compound, symmetry, system, method, remark, cell volume per atom [Å3/atom]
CdPb4S2Se3, R3m, -, PBEsol, -, 26.0
Pt2Sn2Y, I4/mmm, -, PET-OMat-S (machine-learned potential), -, 22.6
Hf4NiPd7Zn4, P-43m, -, PBEsol, -, 15.5
CuInSe4Sn, Imma, -, MACE-MPA-0 (machine-learned potential), -, 24.8
SnSi6C2Ge5, R3m, at 4.5 GPa, r2SCAN, -, 18.1
FeInO8Ta2, Cm, -, HSE06, -, 13.5
YZnAl4, F-43m, -, SevenNet-0 (machine-learned potential), -, 19.1
LaAlTiO5, C2/c, +1.5% biaxial strain in the (001) plane, r2SCAN, -, 12.8
Fr3CuAg2Bi2, C2/m, C2/m order with 67% unlike pairs, PBEsol, -, 37.5
Fe2Mg3Y4, P2/m, -, MS-B86bl, -, 24.9
Pt2RhRu5, P3m1, +0.75% uniaxial deformation along [11-20], PET-OMAD-S (machine-learned potential), -, 13.8
TiSnO4, I-4m2, -, MS0, -, 12.7
DyPtSb, I-4m2, +1% uniaxial deformation along [001], PBEsol, -, 23.4
GaPt, Pm-3m, -, vdW-DF2, -, 17.2
AuO7ScV2, C2, -, HSE06, -, 13.9
UIr2Ge2, I4/mmm, +1% biaxial strain in the (001) plane, CHGNet 0.3.0 (machine-learned potential), not the ground state, 17.8
Co5Ir, P-62m, -, PBEsol, -, 11.0
Ag3KLiNaP2, R3m, -, PBEsol, -, 21.6
AgHfPd, I4mm, +0.5% uniaxial deformation along [110], vdW-DF2, -, 19.4
Ag2SiTe3, Imm2, -1.5% uniaxial deformation along [100], PBEsol, -, 29.4
Sr6Pt2Au, P-31m, +1.2% biaxial strain in the (0001) plane, r2SCAN, -, 39.5
C4H20B4Cl2N2O6, P-1, at 3 GPa, HSE06+D3(BJ), -, 8.0
Hg4MgTe6Zn, Cm, -, HSE06, -, 33.9
LuO3V, Pnma, -, PBEsol, -, 10.7
Cd2Pb2Se5Sn, R-3m, "R-3m-type order, 25% pairs of dissimilar atoms", PET-OMat-S (machine-learned potential), -, 27.0
Co3Cd2, P4/mmm, -, r2SCAN, -, 14.7
C5Ti2WZr2, R3m, +2% uniaxial deformation along [0001], PBEsol, -, 11.2
AgAu5In4Sb4, P-1, -, r2SCAN, -, 24.1
Gd4PSnTe2, P2/m, -, PBEsol, -, 27.6
nitrogen (N), C2/c, -, HSE06+D3, -, 21.1
TiAlBr6, R-3, -, GAM, -, 27.9
Ag2CdSiS2Se2, C2, +0.8% uniaxial strain along [010], PBEsol, -, 23.2